We ran HSE06 on the Nb-vacancy pair (Nb_Sn–V_Sn) in rutile SnO2 (P4_2/mnm, no. 136) (charge -2, spin 1/2, about C1 symmetry, nucleus: Sn with 6 O at 2.06 to 2.07 Å, 3.56 Å from the atom with the most spin) (remark: the isotropic part lacks core polarization) and found that its a_iso(¹¹⁹Sn) is 22.7 MHz and its anisotropic ¹¹⁹Sn hyperfine coupling constant b (A∥ = a + 2b) is -0.86 MHz.